DFT results

Q: What does r2SCAN+rVV10//rev-vdW-DF2 give for the reaction MoO(NH2)Cl2* → MoO(HCl)(NH)Cl* on Mo/N-terminated β-Mo2N(001) (remark: this method puts whole depositions too far uphill)?
A: The reaction energy at infinite separation of the adsorbed species is 2.63 eV.